Computed values

At the r2SCAN level, As-site Pb (Pb_As) (4-fold site) in orthorhombic La2Rh4NiAs3 (space group C222) (on 1 of 9 sublattice sites) shows a substitution energy of 2.1 eV.
According to PBEsol, Zr substituting for La in La2Zn4Ga3Sn (space group C222) (1 in 6) has a substitution energy of 2.1 eV.
According to MS1, Mn-site Zn (Zn_Mn) (site 2 of 2) in triclinic Rb2Mn3O4 (space group P-1) (on 1 of 12 sublattice sites) (remark: not the ground state; doubtful: it includes the strain energy of another functional's geometry) has a substitution energy of 0.3 eV.
According to HSE06, V substituting for Ta (site 3 of 4) in Ta4NbN5 (space group Cm) (1 in 12) (remark: doubtful: it includes the strain energy of another functional's geometry) has a substitution energy of 0.2 eV.
According to AM05, Pd-site Li (Li_Pd) in tetragonal FeCoPd2P2 (space group P-4m2) (on 1 of 8 sublattice sites) (remark: doubtful: it includes the strain energy of another functional's geometry) has a substitution energy of -0.2 eV.
At the PBEsol level, Hf substituting for Ta in TlTaF6 (space group Fm-3m) (1 in 4) (remark: doubtful) shows a substitution energy of 1.1 eV.
According to r²SCAN+SOC, Ir-site Pd (Pd_Ir) in cubic ZrIr2Zn (space group Fm-3m) (on 1 of 16 sublattice sites) has a substitution energy of 0.2 eV.
According to PBEsol, Se-site Cl (Cl_Se) (site 1 of 3) in wurtz-stannite MgCu2SiSe4 (on 1 of 16 sublattice sites) has a substitution energy of 0.7 eV.
According to r2SCAN, Al-site Sn (Sn_Al) (4-fold site) in hexagonal Ba5InAl5 (space group P-6m2) (on 1 of 15 sublattice sites) has a substitution energy of -0.6 eV.
At the PBEsol level, Ag-site W (W_Ag) in φ-AgIn2 (space group I4/mcm) (on 1 of 8 sublattice sites) shows a substitution energy of 2.3 eV.
According to HSE06, P substituting for Ge (site 2 of 3) in Sn2Ge3 (space group C2/m) (1 in 18) has a substitution energy of 0.6 eV.
At the HSE06 level, S-site P (P_S) in triclinic K2MoO3S (space group P-1) (on 1 of 4 sublattice sites) shows a substitution energy of 2.9 eV.
At the r2SCAN level, Mg-site Ag (Ag_Mg) in tetragonal MgHfAl2 (space group P4/mmm) (on 1 of 8 sublattice sites) (remark: doubtful) shows a substitution energy of -0.2 eV.
According to PBEsol, Sn-site In (In_Sn) in hexagonal BaAu2Sn (space group P63/mmc) (on 1 of 8 sublattice sites) has a substitution energy of 0.1 eV.
At the r2SCAN level, Sn substituting for Ge in BaMg2AgGe (space group I4mm) (1 in 5) shows a substitution energy of 0.0 eV.
According to r2SCAN, Si-site Ga (Ga_Si) in orthorhombic MgCu2SiS2Se2 (space group Fmm2) (on 1 of 4 sublattice sites) has a substitution energy of 0.0 eV.